MnWIr6 (P-6m2) by r²SCAN (remark: not the ground state) => bulk modulus 333 GPa
lanthanum orthoantimonate (C2/c) by SevenNet-0 (machine-learned potential) => bulk modulus 120 GPa
Y4C2Te (R-3m) by PET-MAD-S 1.6 (machine-learned potential) => bulk modulus 62 GPa
Ag3Al2GaS6 (P31m) by PET-OMAD-S (machine-learned potential) => bulk modulus 83 GPa
Ca3Sn (P6_3/m) by PET-OMat-S (machine-learned potential) => bulk modulus 22 GPa
ordered Fe3Ni4Al0.5Ga0.5 (Cmmm) by MACE-MPA-0 (machine-learned potential) => bulk modulus 174 GPa
SrRhNiGa2 (I-4m2) by PET-OMat-S (machine-learned potential) => bulk modulus 69 GPa
Ba2MgSn6 (P-3m1) by MACE-MPA-0 (machine-learned potential) => bulk modulus 36 GPa